First-principles data

Q: What does r2SCAN give for a neutral Ga interstitial in GaAlP2 [R3m] (28-atom cell, from the pure elements) (remark: doubtful: it includes the strain energy of another functional's geometry)?
A: The defect formation energy is 3.91 eV.

Task: estimate the revPBE result for a neutral Nb interstitial in monoclinic LaYNb2O8 [C2, monoclinic] (relative to the pure elements, supercell of 24 atoms) (remark: doubtful: it includes the strain energy of another functional's geometry).
Answer: defect formation energy 2.98 eV

Q: What does PBEsol give for the neutral vacancy (site 1 of 2) in 4H-germanium [P63/mmc, hexagonal] (relative to the pure elements, supercell of 32 atoms)?
A: The defect formation energy is 2.15 eV.

Q: What does PET-OMAD-S (machine-learned potential) give for a neutral Nb vacancy in monoclinic HfTaNbN3 [P21/m, monoclinic] (relative to the pure elements, supercell of 24 atoms)?
A: The defect formation energy is 0.47 eV.

Task: estimate the SevenNet-l3i5+D3(BJ) (machine-learned potential) result for a neutral Mg vacancy (site 1 of 2) in trigonal MgZn2O3 [P3m1, trigonal] (relative to the pure elements, supercell of 36 atoms).
Answer: defect formation energy 8.29 eV

Q: What does PBE+D3(BJ) give for a neutral Se vacancy (site 6 of 6) in monoclinic InSb3Se6 [Cm, monoclinic] (relative to the pure elements, supercell of 30 atoms)?
A: The defect formation energy is 1.80 eV.

Task: estimate the PBEsol result for a neutral Al vacancy (next to 1 Ir, 3 Mo and 6 Ru) in trigonal MoRu2Ir2Al4 [P3m1, trigonal] (relative to the pure elements, supercell of 36 atoms).
Answer: defect formation energy -0.47 eV

Task: estimate the rev-vdW-DF2 result for a neutral Se vacancy (next to 3 W) in trigonal TaWSe2Te2 [P3m1, trigonal] (relative to the pure elements, supercell of 24 atoms).
Answer: defect formation energy 3.64 eV

Task: estimate the SevenNet-l3i5 (machine-learned potential) result for a neutral Zn antisite on the Cu site in orthorhombic Cu2ZnO4 [Fddd, orthorhombic] (relative to the pure elements, supercell of 28 atoms).
Answer: defect formation energy -0.97 eV

Q: What does PBEsol give for a neutral As vacancy (next to 3 Ga and 1 In) in orthorhombic ordered In0.25Ga0.75As [Amm2, orthorhombic] (relative to the pure elements, supercell of 32 atoms)?
A: The defect formation energy is 2.43 eV.

Task: estimate the PBEsol result for a neutral Y antisite on the Sc site in hexagonal YSc [P-6m2, hexagonal] (36-atom supercell at -2.4% equibiaxial strain parallel to (0001), Y-rich growth conditions).
Answer: defect formation energy 0.12 eV

Task: estimate the r2SCAN+rVV10 result for a neutral Ni antisite on the Sb site in half-Heusler ScNiSb (relative to the pure elements, supercell of 24 atoms) (remark: doubtful: it includes the strain energy of another functional's geometry).
Answer: defect formation energy 4.07 eV

Q: What does LDA give for a neutral S antisite on the Se site in rhombohedral ordered SnS1.25Se0.75 [R3m, rhombohedral] (relative to the pure elements, supercell of 24 atoms) (remark: doubtful)?
A: The defect formation energy is -0.28 eV.

Task: estimate the LAK result for a neutral Mg vacancy (site 1 of 2) in trigonal Mg4Ta2Se9 [P-3c1, trigonal] (relative to the pure elements, supercell of 30 atoms) (remark: doubtful: it includes the strain energy of another functional's geometry).
Answer: defect formation energy 3.93 eV

Task: estimate the PW91 result for a neutral Pt vacancy in hexagonal LiPt [P-6m2, hexagonal] (36-atom cell, Pt-rich growth conditions) (remark: doubtful: it includes the strain energy of another functional's geometry).
Answer: defect formation energy 2.30 eV

Task: estimate the PET-OMat-S (machine-learned potential) result for a neutral Mo vacancy in hexagonal MoAl5 [P6322, hexagonal] (48-atom cell, Al-rich growth conditions).
Answer: defect formation energy 1.68 eV